IrO2(001) (space group P4_2/mnm, No. 136) (film thickness 4.8 Å) was studied in rVV10, where its electronic DOS in a window of about ±0.2 eV centered on the Fermi energy equals 1.091 states/eV per atom. Within PBE+D3(BJ), PtSeTe (space group P3m1, No. 156) is found to have an electronic DOS in a window of about ±0.2 eV centered on the Fermi energy of 0.332 states/eV per atom. TaSi3C2Ge2(11-20) (space group P3m1, No. 156) (film thickness 6.7 Å) was studied in DFT (PBEsol), where its electronic DOS in a window of about ±0.2 eV centered on the Fermi energy equals 0.348 states/eV per atom. SrAu2 (space group P6/mmm) was studied in WC, where its electronic DOS in a window of about ±0.2 eV centered on the Fermi energy equals 0.322 states/eV per atom and its Fermi velocity averaged over the Fermi surface equals 8.277 10⁵ m/s. Within AM05, TiHfGe2Si2 (space group F222, No. 22) is found to have an electronic DOS in a window of about ±0.2 eV centered on the Fermi energy of 0.345 states/eV per atom. Within r2SCAN+SOC, Pd(001) (space group Fm-3m, No. 225) (film thickness 11.6 Å) is found to have an electronic DOS in a window of about ±0.2 eV centered on the Fermi energy of 1.965 states/eV per atom. Within DFT (PBE), TiZrSi4 (space group Amm2, No. 38) is found to have an electronic DOS in a window of about ±0.2 eV centered on the Fermi energy of 0.230 states/eV per atom. Zn2SrSi2(010) (space group Imm2, No. 44) (film thickness 8.9 Å) was studied in DFT-LDA (remark: doubtful), where its electronic DOS in a window of about ±0.2 eV centered on the Fermi energy equals 0.403 states/eV per atom.